Calculated properties

At the r²SCAN level, the (11-22) surface of Ti5Si3 (P63/mcm) shows a work function of 3.91 eV. Measurements on Ti5Si3 (P63/mcm) find a work function of 3.71 eV.
At the r²SCAN level, the (115) surface of ZrNi15Sn4 (P4/mmm) (no spin) shows a work function of 4.68 eV.
According to r²SCAN, a (100)-oriented Hf2Ni surface (I4/mcm) (non-spin-polarized) has a work function of 3.82 eV.
According to GGA-PBEsol, a (100)-oriented Y12Ni6Pb surface (Im-3) (non-spin-polarized) has a work function of 3.14 eV.
According to r²SCAN, a (10-14)-oriented Zr2Nb2C3 surface (R-3m) has a work function of 3.26 eV.
At the r²SCAN level, a (11-22)-oriented CaPt6Ga4 surface (P-6m2) shows a work function of 4.33 eV.
At the r²SCAN level, a (100)-oriented Cu4ZrSe4 surface (P2/m) shows a work function of 4.96 eV.
At the r²SCAN level, a (510)-oriented Pd3Au7 surface (C2/m) shows a work function of 5.22 eV.
At the r²SCAN level, the (211) surface of bcc Fe (Im-3m) shows a work function of 4.03 eV. Experiment gives Fe (Im-3m) a work function of 4.65 eV.
At the r²SCAN level, a (20-25)-oriented Ca2Pd3Cu surface (R-3m) shows a work function of 3.22 eV.
According to r²SCAN, a (10-1)-oriented Y4Ni2Zn3 surface (P2/m) (non-spin-polarized) has a work function of 3.61 eV.
According to r²SCAN, the (20-21) surface of Sc3Sn (P63/mmc) has a work function of 3.52 eV.
According to r²SCAN, a (110)-oriented Mn2VGa surface (Fm-3m) has a work function of 4.47 eV.
At the r²SCAN level, the (310) surface of YTh2Si2 (P4/mbm) shows a work function of 3.32 eV.
According to r²SCAN, a (112)-oriented Co5SiB2 surface (I4/mcm) has a work function of 4.42 eV.
According to r²SCAN, a (21-30)-oriented Y2Pd12Ge7 surface (P-3) has a work function of 4.14 eV.